{"formula": "CsCl2", "sg": "No. 139", "case": "uniaxial strain ε = -1% along [100]", "xc": "PBEsol", "remark": "without LO-TO splitting", "highest-frequency Γ mode without LO–TO splitting [cm⁻¹]": 345}